cubic copper (Fm-3m, No. 225), Cr_Cu at the 60° 1/2⟨110⟩ dislocation, b = 1/2⟨110⟩, ξ ∥ ⟨110⟩, (111) glide plane, defect repeated periodically every 7.6 Å along the line by DFT-PBEsol (remark: the same calculation in r2SCAN missed its lab check) => binding energy to the dislocation (positive if they attract) 0.14 eV
P-doped amorphous SiO2 (PSG) with eight Si atoms for every P atom (simulation cell Si₃₂P₄O₇₄), reaction Si-O + HCl → Si-Cl + H-O of one molecule with one Si-O bond, one bond selected for low ETS, r = 1.63 Å, CN(attacked Si) = 4 O, CN(leaving O) = 2 Si, θ(Si–O–Si) = 137° by r2SCAN on r2SCAN+rVV10 geometries (remark: barely checked against measurements; the glass is a bond-switching model; probably about 0.2 eV too low, to judge by coupled cluster on molecules; the highest of 2 saddles) => transition-state energy (relative to the free gas and the empty glass) 0.96 eV, activation barrier (from the molecule's lowest state beside the bond) 1.13 eV
gaseous GaCl(NH2), name: amidochlorogallium by ωB97M-V//ωB97X-D3(BJ) => Ga 4s share of the extra electron's orbital in the relaxed anion 46 %, Ga 4p share of the extra electron's orbital in the relaxed anion 20 %, Cl 3p share of the extra electron's orbital in the relaxed anion 16 %, N 2p share of the extra electron's orbital in the relaxed anion 8 %, share of the extra electron's orbital in the relaxed anion that lies outside the free atoms' occupied shells 5 %, root-mean-square radius of the extra electron's orbital in the relaxed anion 2.0 Å
W at the Mo(110)/α-quartz SiO₂(0001) coincidence interface with O-terminated SiO₂, 1 solute per 1.19 nm², 17:6 surface unit cell match, twist angle 4.7°, SiO₂ strain -0.9% and -4.3% by DFT-r2SCAN (remark: not checked against measurements; an idealized interface, with no sites tried inside the SiO2; the partner has distorted; the conductor would break within itself first; the fracture surfaces are metastable; the bare oxygen-rich face may have a lower form) => free-surface segregation energy from a substitutional site in bulk Mo (negative if bound) (solute on the Mo fracture surface) 0.00 eV